{"formula": "InScAl3Sb5", "sg": "Imm2", "xc": "r2SCAN+SOC", "calculated bandgap [eV]": 0.78}